crystal; space group; method; ⟨d_NN⟩ (Nb site, 14-fold coordination) [angstrom]
monoclinic Al5Rh2Nb; Cm; r2SCAN meta-GGA; 2.908